Hf2NbGe2 (P4/mbm) was studied in PET-OMat-S (machine-learned potential), where its G<sub>H</sub> equals 89.95 GPa, its Young's modulus (Voigt–Reuss–Hill average) equals 225.3 GPa, its C11 equals 276.1 GPa, its C12 equals 112.7 GPa, its C13 equals 93.24 GPa and its C33 equals 225.8 GPa.
Within SevenNet-l3i5 (machine-learned potential), trigonal Fe<sub>3</sub>PtNi<sub>2</sub> (P3m1) is found to have a G<sub>H</sub> of 61.98 GPa, a Young's modulus (Voigt–Reuss–Hill average) of 168.8 GPa, a C11 of 324.2 GPa, a C12 of 204.2 GPa, a C13 of 103.2 GPa and a C33 of 367.7 GPa.
rhombohedral CdBe<sub>3</sub>S<sub>3</sub>Te (R3m) was studied in PET-OMat-S (machine-learned potential), where its G<sub>H</sub> equals 35.01 GPa, its Young's modulus (Voigt–Reuss–Hill average) equals 89.35 GPa, its C11 equals 126.5 GPa, its C12 equals 52.67 GPa, its C13 equals 33.49 GPa and its C33 equals 110.5 GPa.
orthorhombic V<sub>5</sub>ZnC<sub>2</sub> (Immm) was studied in PET-OMat-S (machine-learned potential), where its G<sub>H</sub> equals 89.02 GPa, its Young's modulus (Voigt–Reuss–Hill average) equals 232.1 GPa, its Poisson's ratio ν<sub>H</sub> in the Hill approximation equals 0.303, its isotropic aggregate V<sub>P</sub> equals 7.119 km/s, its speed of sound (shear waves, polycrystal) equals 3.782 km/s and its Debye temperature from elastic constants equals 557.8 K.